Computed values

With RPBE//rev-vdW-DF2, we obtain for Zr(C2H4)Cp2Cl adsorbed on Al-terminated D023-ZrAl3(110) (remark: the same calculation in rev-vdW-DF2 missed its lab check) a formation energy (against Zr(s), CH4(g), HCl(g) and H2(g)) of 11.82 eV.

With harmonic transition-state theory on optB88-vdW//rev-vdW-DF2, we obtain for the surface reaction SiH2I2* → SiH2I* + I* over CoSi(100) (Co/Si termination) at an acac coverage of 2.6 per nm² (1.56 nm² cell, acac: acetylacetonate) (remark: the same calculation in rev-vdW-DF2 missed its lab check on clean surfaces' barriers; it may split as it lands) a log10 of the forward rate constant in s⁻¹ (200 °C) of 10.6, a log10 of the forward rate constant in s⁻¹ (300 °C) of 11.0 and a log10 of the forward rate constant in s⁻¹ (400 °C) of 11.2.

With r2SCAN, we obtain for Ga substituting for Si near the SiO2/Al0.25Ga0.75N interfaces on both polar faces (6.0 Å into the amorphous SiO2 from interface 1, the metal face, (0001), of Al0.25Ga0.75N against SiO2, at a site bonded to 4 O, Fermi level at the VBM of Al0.25Ga0.75N, against α-Ga and Si) (remark: one site in one model; includes a wider rearrangement of the stack; not checked against measurements) a formation energy (charge -1) of 5.87 eV.

Calculations on interstitial H near the interface of HfO2 on Ge(001) (3.8 Å into the amorphous HfO2 from interface 1, the upper (001) face of Ge against HfO2, bonded to 1 O at charge +1, bonded to 3 Hf at charge -1) with HSE06 (remark: one site in one model; a metastable level; includes a wider rearrangement of the stack; its rebonding leaves an atom further out short of a bond; this method missed its lab check) yield a transition level above valence band of Ge (0/-1) of 0.09 eV, a transition level below conduction band of Ge (0/-1) of 0.57 eV, a transition level above valence band of amorphous HfO2 (0/-1) of 2.01 eV and a transition level below conduction band of amorphous HfO2 (0/-1) of 3.55 eV.

With ωB97M-V/SMD//B3LYP-D4, we obtain for the oxidative attack of CH3C(O)OOH on the Si–H bond of the SiGeSn model cluster Si(SiH3)(SnH3)(OH)-H in aqueous solution (3 further explicit waters, etchant at 1 mol/L, multistep oxidation) (remark: this method missed its lab check; the change with temperature is unreliable) a Gibbs energy barrier at 80 °C (largest rise from the reactants or any minimum reached first) of 110.0 kJ/mol and a log10 of the Eyring rate per bond in s⁻¹ (80 °C, 1 mol/L of etchant) of -3.4.

With HSE06, we obtain for Co on the Y site in bixbyite Y2O3 (on the Y site with 6 O neighbours at a mean 2.28 Å, net spin 5 μB at charge +3 and 6 μB at charge +2) (remark: the same atoms are lower as another defect; may be a broken-symmetry spin state; the spin is unsure; the host itself traps this carrier about as well) a transition level above valence band (+3/+2) of 0.29 eV and a transition level below conduction band (+3/+2) of 5.37 eV.

With r2SCAN, we obtain for an O atom (bonded to 1 In and 2 Zn; 3.35 Å from the defect) at an O vacancy (charge 0; the missing O was bonded to 3 In; nearest metals In at 1.9 Å, In at 2.0 Å, In at 2.6 Å, Ga at 2.7 Å and Ga at 3.2 Å) in amorphous In-Ga-Zn-O (In:Ga:Zn = 2:1:3) (remark: such values missed their lab check; a learned potential made the glass) a quadrupole coupling C_Q of ¹⁷O of 3.95 MHz and a field-gradient asymmetry η of 0.39.

Calculations on the reaction CH3OH* → CH2OH* + H* on Rh(111) precovered with 11.9 F per nm² (1.01 nm² cell) with harmonic transition-state theory on r2SCAN+rVV10//rev-vdW-DF2 (remark: the same calculation in rev-vdW-DF2 missed its lab check on clean surfaces' barriers; the barrier may be too high, as the path starts above the reactants' lowest state; any barrier to entering the layer is left out; only an estimate, as no saddle converged; the slab's lower magnetic state isn't used) yield a log10 of the reaction probability per collision from the gas (300 °C, if the layer doesn't block it) of -2.6.